Calculated properties

Q: What does r2SCAN give for an O atom (bonded to 2 Ga and 2 Zn; 3.50 Å from the defect) at an O vacancy (charge +2; the missing O was bonded to 1 In, 2 Ga and 1 Zn; nearest metals Ga at 2.2 Å, Ga at 2.2 Å, In at 2.3 Å, Zn at 2.7 Å and In at 3.3 Å) in non-crystalline InGaZnO₄ (remark: such values missed their lab check; a learned potential made the glass)?
A: The NQCC C_Q for ¹⁷O is 3.53 MHz and the quadrupolar asymmetry parameter ηQ is 0.38.